With r²SCAN on HSE06 geometries, we obtain for sulfur incorporated on the oxygen sublattice paired with a hydrogen interstitial in α-quartz silica (space group P3221, no. 154) (charge 0, spin 1/2, about C1 symmetry, nucleus: Si with 3 O at 1.60 to 1.61 Å and 1 S at 2.09 Å, 2.64 Å from the atom with the most spin) (remark: this charge is never the stable one) an atomic spin population (Voronoi partitioning) of 0.002 electrons.
With DD-PBE0 on HSE06 geometries, we obtain for yttrium incorporated on the hafnium sublattice paired with a missing oxygen atom in ordered Hf0.5Zr0.5O2 (space group Pc, no. 7) (polar orthorhombic phase, Hf and Zr in alternate (001) planes, charge 0, spin 1/2, on the O site with 2 Hf and 1 Zr at a mean 2.11 Å, about C1 symmetry, nucleus: Hf with 6 O at 2.02 to 2.22 Å, 3.6 Å from the atom with the most spin) an atomic spin population (Voronoi partitioning) of 0.144 electrons.
Calculations on a nickel interstitial in alpha-alumina (charge -1, spin 1/2, about C1 symmetry, nucleus: Ni with 3 O at 1.97 to 2.22 Å and 4 Al at 2.18 to 2.28 Å, part of the defect and with the most spin) with HSE06 (remark: this charge is never the stable one) yield an atomic spin population (Voronoi partitioning) of 0.216 electrons, a s-projected spin magnetization within the atom's PAW sphere of 0.097 electrons, a p contribution to the site's PAW-sphere spin magnetisation of 0.015 electrons and a d-orbital spin population in the atom's PAW sphere of 0.029 electrons.
With PBEsol on HSE06 geometries, we obtain for scandium incorporated on the aluminum sublattice paired with silicon incorporated on the aluminum sublattice in aluminum nitride (charge 0, spin 1/2, about C1 symmetry, nucleus: Si with 4 N at 1.71 to 1.79 Å, part of the defect, 3.18 Å from the atom with the most spin) an atomic spin population (Voronoi partitioning) of 0.016 electrons.
Calculations on lithium incorporated on the gallium sublattice paired with tin incorporated on the gallium sublattice in beta-gallium oxide (charge 0, spin 1/2, on the Ga site with 6 O at a mean 2.00 Å and the Ga site with 6 O at a mean 2.00 Å, about C1 symmetry, nucleus: Sn with 6 O at 1.96 to 2.14 Å, part of the defect, 4.79 Å from the atom with the most spin) with HSE06 yield an atomic spin population (Voronoi partitioning) of 0.000 electrons.
With HSE06, we obtain for C on O's site next to Sc on Hf's site in monoclinic HfO2 (space group P21/c) (charge +2, spin 1/2, on the O site with 3 Hf at a mean 2.08 Å, about C1 symmetry, nucleus: Hf with 6 O at 2.03 to 2.29 Å and 1 C at 2.44 Å, 2.44 Å from the atom with the most spin) an atomic spin population (Voronoi partitioning) of 0.052 electrons, a s-projected spin magnetization within the atom's PAW sphere of 0.002 electrons, a p contribution to the site's PAW-sphere spin magnetisation of 0.004 electrons and a d-orbital spin population in the atom's PAW sphere of 0.040 electrons.
With HSE06, we obtain for tungsten incorporated on the gallium sublattice in gallium phosphide (charge +1, spin 1, about Td symmetry, nucleus: P with 4 Ga at 2.35 to 2.37 Å, 4.54 Å from the atom with the most spin, mean of 12 alike) an atomic spin population (Voronoi partitioning) of 0.004 electrons and a p contribution to the site's PAW-sphere spin magnetisation of 0.002 electrons.
Calculations on a substitutional gold dopant paired with a manganese interstitial in silicon (charge -1, spin 5/2, about C3v symmetry, nucleus: Si with 3 Si at 2.33 to 2.39 Å, 1 Au at 2.43 Å and 1 Mn at 2.76 Å, 2.76 Å from the atom with the most spin, mean of 3 alike) with HSE06 (remark: sensitive to the k-mesh) yield an atomic spin population (Voronoi partitioning) of 0.049 electrons, a s-projected spin magnetization within the atom's PAW sphere of 0.003 electrons, a p contribution to the site's PAW-sphere spin magnetisation of 0.014 electrons and a d-orbital spin population in the atom's PAW sphere of 0.003 electrons.
Calculations on nitrogen incorporated on the arsenic sublattice paired with oxygen incorporated on the arsenic sublattice in gallium arsenide (charge 0, spin 1/2, about Cs symmetry, nucleus: As with 4 Ga at 2.45 to 2.46 Å, 6.28 Å from the atom with the most spin, mean of 2 alike) with HSE06 (remark: this charge is never the stable one) yield an atomic spin population (Voronoi partitioning) of 0.015 electrons, a s-projected spin magnetization within the atom's PAW sphere of 0.002 electrons and a p contribution to the site's PAW-sphere spin magnetisation of 0.007 electrons.
Calculations on selenium incorporated on the oxygen sublattice in bixbyite indium oxide (charge +1, spin 1/2, about C1 symmetry, nucleus: In with 5 O at 2.09 to 2.24 Å and 1 Se at 2.90 Å, 2.9 Å from the atom with the most spin) with r²SCAN on HSE06 geometries (remark: this charge is never the stable one) yield an atomic spin population (Voronoi partitioning) of 0.031 electrons.
Calculations on a carbon-on-silicon antisite defect paired with nitrogen incorporated on the carbon sublattice in 3C-silicon carbide (space group F-43m, no. 216) (3C polytype, charge 0, spin 1/2, about C3v symmetry, nucleus: Si with 4 C at 1.87 to 1.94 Å, 3.05 Å from the atom with the most spin, mean of 6 alike) with HSE06 yield an atomic spin population (Voronoi partitioning) of 0.019 electrons, a s-projected spin magnetization within the atom's PAW sphere of 0.001 electrons, a p contribution to the site's PAW-sphere spin magnetisation of 0.005 electrons and a d-orbital spin population in the atom's PAW sphere of 0.002 electrons.
Calculations on a phosphorus-on-indium antisite defect paired with silicon incorporated on the indium sublattice in indium phosphide (charge +2, spin 1/2, about Cs symmetry, nucleus: Si with 4 P at 2.28 to 2.30 Å, part of the defect, 2.28 Å from the atom with the most spin) with HSE06 yield an atomic spin population (Voronoi partitioning) of 0.046 electrons, a s-projected spin magnetization within the atom's PAW sphere of 0.002 electrons, a p contribution to the site's PAW-sphere spin magnetisation of 0.006 electrons and a d-orbital spin population in the atom's PAW sphere of 0.005 electrons.
Calculations on Sr on Zr's site next to Ta on Zr's site in monoclinic ZrO2 (space group P21/c) (charge 0, spin 1/2, about C1 symmetry, nucleus: Zr with 7 O at 2.04 to 2.31 Å, 3.91 Å from the atom with the most spin) with HSE06 (remark: this charge is never the stable one) yield an atomic spin population (Voronoi partitioning) of 0.006 electrons, a s-projected spin magnetization within the atom's PAW sphere of 0.001 electrons, a p contribution to the site's PAW-sphere spin magnetisation of 0.002 electrons and a d-orbital spin population in the atom's PAW sphere of 0.002 electrons.
With HSE06, we obtain for iron incorporated on the silicon sublattice in zinc-blende Si0.5Ge0.5 (space group F-43m, no. 216) (an ordered alloy, charge -2, spin 2, about Td symmetry, nucleus: Si with 4 Ge at 2.39 to 2.41 Å, 7.87 Å from the atom with the most spin, mean of 12 alike) an atomic spin population (Voronoi partitioning) of 0.001 electrons and a p contribution to the site's PAW-sphere spin magnetisation of 0.002 electrons.
With HSE06, we obtain for fluorine incorporated on the oxygen sublattice paired with zirconium incorporated on the lanthanum sublattice in A-lanthanum oxide (charge -1, spin 1/2, on the O site with 6 La at a mean 2.73 Å, about C1 symmetry, nucleus: La with 6 O at 2.35 to 2.93 Å and 1 F at 2.77 Å, with the most spin) (remark: the cell is far too small for this state) an atomic spin population (Voronoi partitioning) of 0.118 electrons, a s-projected spin magnetization within the atom's PAW sphere of 0.001 electrons, a p contribution to the site's PAW-sphere spin magnetisation of 0.005 electrons, a d-orbital spin population in the atom's PAW sphere of 0.044 electrons and a f-electron spin density integrated over the atomic PAW sphere of 0.011 electrons.
Calculations on iridium incorporated on the silicon sublattice in beta-silicon nitride (charge 0, spin 1/2, about Cs symmetry, nucleus: Si with 4 N at 1.69 to 1.74 Å, 3.13 Å from the atom with the most spin, mean of 2 alike) with DD-PBE0 on HSE06 geometries yield an atomic spin population (Voronoi partitioning) of 0.012 electrons.
Calculations on a substitutional silver dopant in carbon (space group Fd-3m, no. 227) (charge -1, spin 1, about C3v symmetry, nucleus: C with 4 C at 1.52 to 1.55 Å, 3.93 Å from the atom with the most spin, mean of 6 alike) with r²SCAN on HSE06 geometries yield an atomic spin population (Voronoi partitioning) of 0.032 electrons.
With r²SCAN on HSE06 geometries, we obtain for manganese incorporated on the gallium sublattice paired with zinc incorporated on the gallium sublattice in gallium nitride (charge +1, spin 1, about Cs symmetry, nucleus: Mn with 4 N at 1.75 to 1.83 Å, part of the defect and with the most spin) an atomic spin population (Voronoi partitioning) of 1.964 electrons.
Calculations on the arsenic–vacancy pair (E center) in germanium (at the measured lattice, charge -2, spin 1/2, about Cs symmetry, nucleus: Ge with 4 Ge at 2.45 to 2.49 Å, 4.32 Å from the atom with the most spin, mean of 2 alike) with DD-PBE0 on HSE06 geometries (remark: probably depends on the cell's size; sensitive to the k-mesh) yield an atomic spin population (Voronoi partitioning) of 0.033 electrons.
With DD-PBE0 on HSE06 geometries, we obtain for B on Si's site next to Y on Hf's site in HfSiO4 (space group I41/amd) (charge -1, spin 1/2, about Cs symmetry, nucleus: Hf with 8 O at 2.06 to 2.45 Å, 2.2 Å from the atom with the most spin) an atomic spin population (Voronoi partitioning) of -0.007 electrons.
Calculations on chromium incorporated on the germanium sublattice in rutile germanium dioxide (charge +1, spin 1/2, about D2h symmetry, nucleus: Ge with 6 O at 1.87 to 1.96 Å, 3.46 Å from the atom with the most spin, mean of 4 alike) with r²SCAN on HSE06 geometries yield an atomic spin population (Voronoi partitioning) of 0.003 electrons.
With r²SCAN on HSE06 geometries, we obtain for Os on Ti's site in tetragonal SrTiO3 (space group I4/mcm) (charge +3, spin 1/2, about C1 symmetry, nucleus: Os with 6 O at 1.82 to 1.89 Å, part of the defect and with the most spin) (remark: some of the distortion may be the host's own) an atomic spin population (Voronoi partitioning) of 0.562 electrons.
Calculations on rhodium incorporated on the titanium sublattice in rutile titanium dioxide (charge +1, spin 1, about Cs symmetry, nucleus: Rh with 6 O at 1.82 to 1.99 Å, part of the defect and with the most spin) with PBEsol on HSE06 geometries yield an atomic spin population (Voronoi partitioning) of 0.922 electrons.
With DD-PBE0 on HSE06 geometries, we obtain for aluminum incorporated on the tin sublattice paired with aluminum incorporated on the tin sublattice in rutile tin dioxide (space group P42/mnm, no. 136) (charge -1, spin 1/2, about Cs symmetry, nucleus: Sn with 6 O at 2.04 to 2.21 Å, 2.21 Å from the atom with the most spin) an atomic spin population (Voronoi partitioning) of -0.006 electrons.